Computed values

* tetragonal Zr$_3$Co$_2$Pd$_2$In$_2$Sb (space group I$\bar{4}$m2), (101) facet: r2SCAN+rVV10 surface energy per unit area 1.9 J/m^2
* Ba4Mn2TaSbO11F (space group I41md), (001) surface: r²SCAN (remark: may be polar) surface energy per unit area 1.2 J/m^2
* rhombohedral Cs$_4$(CN)Br$_3$ (space group R3m), (21$\bar{3}$1) facet: r²SCAN surface energy per unit area 0.1 J/m^2
* hexagonal ScTiFe$_3$Si (space group P6$_3$mc), (10$\bar{1}$3) facet: r²SCAN surface energy per unit area 2.3 J/m^2
* monoclinic BaSb$_2$Te$_4$ (space group P2$_1$/c), (001) facet: r²SCAN (remark: perhaps lowered by a distortion) surface energy per unit area 0.2 J/m^2
* V2SiO4 (space group Fd-3m), (100) surface: r²SCAN (remark: may be polar) surface energy per unit area 1.6 J/m^2
* Cd3NiCr8S16 (space group P63mc), (0001) surface: r²SCAN surface energy per unit area 0.9 J/m^2
* orthorhombic CaHgGe (space group Pnma), (210) facet: r2SCAN+rVV10 surface energy per unit area 0.8 J/m^2